## ordered Si0.5Ge0.3125Sn0.1875 [P3m1], neutral Ge vacancy (site 5 of 5), 64-atom cell
r²SCAN results
mean outward shift of the defect site's first shell of neighbours: -0.239 Å
largest shift of a host atom: 0.305 Å

## CeRh2Ge2(100) [I4/mmm], 4.1 Å film
HSE results
remark: doubtful: it includes the strain energy of another functional's geometry
surface energy: 1.6 J/m²

## Nb5WCN5 [Cm]
r²SCAN results
lattice constant a: 12.28 Å
lattice constant b: 2.963 Å
lattice constant c: 7.574 Å

## K3F2Br(010) [Immm], 13.1 Å film
HSE12 results
remark: doubtful: it includes the strain energy of another functional's geometry
surface energy: 0.2 J/m²

## Ba2Se3 [Cmc2_1], Cs atom occupying a Ba lattice site, 1 in 12
GGA-PBEsol results
remark: doubtful
net spin moment of the cell: 0.325 μB
largest spin moment on one atom: 0.041 μB

## Co2NiCu [P3m1], (11-20) surface, 4.9 Å film
r²SCAN results
density of states within about 0.2 eV of the Fermi level: 0.745 states/eV per atom
spin polarisation near the Fermi level: -59.03 %
largest spin moment on one atom: 2.108 μB

## Ti2RuNiGe2 [Pmn2_1], In atom occupying a Ge lattice site (next to 1 Ni, 3 Ru and 5 Ti), 1 in 8
vdW-DF2 results
remark: doubtful: it includes the strain energy of another functional's geometry
substitution energy: 1.8 eV

## LaAuAsH(11-20) [P3m1], 6.5 Å film
HSE results
ionization potential: 4.4 eV

## AgCu5 [Cmmm]
DFT-LDA results
remark: doubtful: it includes the strain energy of another functional's geometry
formation energy: 0.1 eV per atom

## NaLiSn2Br6 [R3], Al atom occupying a Sn lattice site (site 1 of 2), 1 in 6
r²SCAN+rVV10 results
net spin moment of the cell: 1 μB
largest spin moment on one atom: 0.389 μB

## Pb2Mg2As2O8ClF [C2]
GGA-PBEsol results
remark: doubtful
hole mass (harmonic mean over directions): 2.709 m_e

## Ti2TaBi, (110) film, about 12 Å thick, with Sb for the outermost Bi
HSE results
density of states within about 0.2 eV of the Fermi level: 0.530 states/eV per atom